Simulation summary

DFT-r2SCAN run on Co1 Sn1 Ti1 (space group F-43m, No. 216) finished: net moment = 0.00 μB per atom [observed: saturation moment per atom 0.119 μB (C1_b half-Heusler)]
r²SCAN+rVV10 run on Be2 Gd1 (space group Fd-3m, No. 227) finished: net moment = 0.00 μB per atom
DFT-PBE run on Co1 Mn1 Ni1 Sb1 (space group F-43m, No. 216) finished: net moment = 1.14 μB per atom
r²SCAN+D4 run on tungsten(IV) selenide (space group P-6m2, No. 187) finished: net moment = 0.00 μB per atom
r²SCAN+D4 run on C1 Cl1 N2 S2 (space group Cmmm, No. 65) finished: net moment = 0.00 μB per atom
r²SCAN+rVV10 run on K3 Na1 O12 Tc2 W2 (space group I-4m2, No. 119) finished: net moment = 0.00 μB per atom
DFT-r2SCAN run on F6 Sc1 Tl3 (space group R-3c, No. 167) finished: net moment = 0.00 μB per atom
r²SCAN+U+rVV10 run on Cr1 F5 Sc1 (space group C2/c, No. 15) (remark: the magnetic order is undecided) finished: net moment = 0.57 μB per atom